First-principles data

Crystal	Symmetry	Case	Method	Remark	Configurational energy (I4mm ordering taken as zero) [meV/atom]
Li2SrTaNbO7	Cmcm	-	GGA-PBEsol	-	0.204
BaSrTi₂O₆	P4/mmm	ordering with P4/mmm symmetry, 67% of pairs unlike	GGA-PBE	doubtful: the cells may differ in a second way, such as a distortion that only some of them made, so their differences needn't come from the stated change	2.194
BaCaHf₂O₆	P4mm	ordering with P4mm symmetry, 33% of pairs unlike	PBE0	doubtful: it includes the strain energy of another functional's geometry	11.68
HfTiNbN₃	Cmcm	-	r²SCAN	doubtful: it includes the strain energy of another functional's geometry	8.917
YVAl₆	Cmmm	ordering with Amm2 symmetry, 80% of pairs unlike	r²SCAN	doubtful: it includes the strain energy of another functional's geometry	32.99
In₄SbBi₃	Pmma	ordering with Pmma symmetry, 50% of pairs unlike	GGA-PBE	-	-0.343